DFT results

1. FeSe, sheet, +0.5% biaxial strain in its plane: PBEsol (remark: doubtful) E_vac − EF 4.4 eV
2. ordered ReS1.5Se0.5, 2D sheet: r2SCAN (remark: doubtful) E_vac − EF 4.4 eV
3. TiSnS4, 2D sheet, under an in-plane biaxial strain of -2.4%: PBE E_vac − EF 6.2 eV
4. ZrSnSe4, 2D sheet: LDA E_vac − EF 6.0 eV
5. CuO, 2D sheet: HSEsol (remark: doubtful: this k-mesh is coarse for a metal) E_vac − EF 4.9 eV
6. TaS2, sheet, +1% biaxial strain in its plane: r2SCAN E_vac − EF 6.1 eV
7. NaGaTe2, 2D sheet: r2SCAN (remark: doubtful) E_vac − EF 5.4 eV
8. TeMoO6, 2D sheet: LDA (remark: doubtful) E_vac − EF 9.4 eV
9. Hf4Se3S3Te2, 2D sheet, lattice fixed to that of Pt4Se3S3Te2: PBE (remark: doubtful) E_vac − EF 5.1 eV
10. TaWS4, 2D sheet: PBE E_vac − EF 5.8 eV
11. TaSe2, 2D sheet: r2SCAN E_vac − EF 4.7 eV
12. HfSeTe, 2D sheet, lattice fixed to that of MoSeTe: PBE E_vac − EF 4.4 eV
13. WPI, 2D sheet, under an in-plane biaxial strain of +3%: PBE (remark: doubtful) E_vac − EF 3.3 eV
14. AlSb, 2D sheet: PBEsol E_vac − EF 4.2 eV
15. LaBr2, sheet, +4% biaxial strain in its plane: PBE E_vac − EF 3.9 eV
16. TaRe2S5Se, 2D sheet: r2SCAN (remark: doubtful) E_vac − EF 4.7 eV